{"compound": "intermediate 1 for oxidative attack of Br2 on the In-N bond of In(OH)2(H2O)-NH2 (InN model cluster) in aqueous solution", "system": "3 further explicit waters, etchant at 1 mol/L, multistep oxidation; at this point: with the bond whole and no new group other than water on the metal", "method": "ωB97M-V/SMD//B3LYP-D4", "Wiberg bond index (WBI) for the In-N bond to the departing group": 0.34}
{"compound": "cubic aluminum arsenide", "system": "tantalum-for-aluminum substitution, charge +2, no free-carrier scattering, 1e20 defects/cm³, 300 K, relaxation-time approximation", "method": "PBEsol (partly with r²SCAN force constants) + T-matrix and Boltzmann transport", "remark": "the same calculation in r2SCAN missed its lab check on dopants that give free carriers; the defect's scattering is probably a little low; from a small supercell, whose images affect the defect strongly", "vibrational frequency below which modes carry 50% of the phonon heat flux [THz]": 1.5, "phonon mean free path at 50% cumulative thermal conductivity [nm]": 78}